* non-crystalline InGaZnO4 formed by cooling at 3 kelvin per picosecond, O atom (bonded to 3 In; 3.20 Å from the defect) at an O vacancy (charge 0; the missing O was bonded to 1 In and 2 Ga; nearest metals Ga at 1.5 Å, Ga at 1.7 Å, In at 2.4 Å, In at 3.2 Å and Ga at 3.6 Å): DFT-r2SCAN (remark: not checked against measurements; a learned potential made the glass; with the core hole its sign may differ) initial-state contribution to the O 1s binding energy shift from the average over O atoms in the defect-free film -0.55 eV, defect-induced initial-state shift in the O 1s binding energy of the same atom 0.15 eV
* amorphous In-Ga-Zn oxide (In:Ga:Zn = 3:1:1), O atom (bonded to 2 In, 1 Ga and 1 Zn; 3.53 Å from the defect) at interstitial H (charge -1; as a hydroxyl; nearest metals In at 2.5 Å, In at 2.6 Å, In at 2.7 Å, Zn at 2.8 Å and In at 2.8 Å): DFT-r2SCAN (remark: not checked against measurements; a learned potential made the glass; metals trap two of the electrons, and in HSE06 such forms are almost never as stable as charge +1; includes a lasting rearrangement of the glass; without the cell's charged background, about 0.2 eV higher per unit of positive charge; with the core hole its sign may differ) initial-state contribution to the O 1s binding energy shift from the average over O atoms in the defect-free film 0.38 eV, defect-induced initial-state shift in the O 1s binding energy of the same atom -0.09 eV
* amorphous InGaZnO4 with an amorphous Al2O3 overlayer, model's only O atom bonded to three Al and one In in the amorphous Al2O3 in a stack: PBEsol on HSE06 geometries (remark: atoms' shifts narrowly missed their lab check; one small model of the interface; the band offset between the layers probably has the wrong sign) initial-state O 1s chemical shift referenced to the mean peak position inside the amorphous InGaZnO4 layer -0.90 eV
* amorphous In-Ga-Zn-O (In:Ga:Zn = 1:1:2), O atom (of a hydroxyl; neighbours Zn at 2.00 Å (which has 4 O), Zn at 2.04 Å (4 O), In at 2.39 Å (6 O); H at 0.967 Å; 0.97 Å from the defect) at an O vacancy holding two H (charge +2; as one H on metal and a hydroxyl; the missing O was bonded to 2 In and 2 Zn; nearest metals In at 2.0 Å, Zn at 2.5 Å, In at 2.8 Å, Zn at 3.1 Å and Zn at 3.5 Å): DFT-r2SCAN (remark: not checked against measurements; a learned potential made the glass; without the cell's charged background, about 0.2 eV higher per unit of positive charge; with the core hole its sign may differ) initial-state contribution to the O 1s binding energy shift from the average over O atoms in the defect-free film 1.36 eV, defect-induced initial-state shift in the O 1s binding energy of the same atom 1.53 eV
* amorphous In-Ga-Zn oxide (In:Ga:Zn = 3:1:2), O atom (bonded to 3 In and 1 Zn; 3.91 Å from the defect) at interstitial H (charge -1; as H on metal; nearest metals Zn at 1.8 Å, In at 1.8 Å, Ga at 2.3 Å, Zn at 2.6 Å and In at 3.5 Å): DFT-r2SCAN (remark: not checked against measurements; a learned potential made the glass; usually not the lowest form at this charge; without the cell's charged background, about 0.2 eV higher per unit of positive charge; with the core hole its sign may differ) initial-state contribution to the O 1s binding energy shift from the average over O atoms in the defect-free film 0.21 eV, defect-induced initial-state shift in the O 1s binding energy of the same atom 0.01 eV
* amorphous In-Ga-Zn-O (In:Ga:Zn = 10:1:1), O atom (bonded to 3 In and 1 Ga; 3.41 Å from the defect) at interstitial H (charge +1; as a hydroxyl; nearest metals In at 2.6 Å, In at 2.6 Å, Ga at 2.7 Å, In at 3.1 Å and Zn at 3.2 Å): DFT-r2SCAN (remark: not checked against measurements; a learned potential made the glass; without the cell's charged background, about 0.2 eV higher per unit of positive charge; with the core hole its sign may differ) initial-state contribution to the O 1s binding energy shift from the average over O atoms in the defect-free film 0.77 eV, defect-induced initial-state shift in the O 1s binding energy of the same atom 0.55 eV
* a-In-Ga-O (cation ratio In:Ga = 1:2), O atom (bonded to 2 In and 1 Ga; 2.96 Å from the defect) at an O vacancy (charge 0; the missing O was bonded to 4 In; nearest metals In at 1.9 Å, In at 2.1 Å, In at 2.2 Å, Ga at 3.3 Å and In at 3.6 Å): DFT-r2SCAN (remark: not checked against measurements; a learned potential made the glass; with the core hole its sign may differ) initial-state contribution to the O 1s binding energy shift from the average over O atoms in the defect-free film -0.37 eV, defect-induced initial-state shift in the O 1s binding energy of the same atom -0.38 eV
* a-In-Ga-O (cation ratio In:Ga = 2:1), O atom (bonded to 5 In; 2.99 Å from the defect) at interstitial H (charge +1; as a hydroxyl; nearest metals In at 2.4 Å, In at 2.6 Å, In at 2.7 Å, In at 2.7 Å and Ga at 2.9 Å): DFT-r2SCAN (remark: not checked against measurements; a learned potential made the glass; without the cell's charged background, about 0.2 eV higher per unit of positive charge; with the core hole its sign may differ) initial-state contribution to the O 1s binding energy shift from the average over O atoms in the defect-free film 0.10 eV, defect-induced initial-state shift in the O 1s binding energy of the same atom 0.12 eV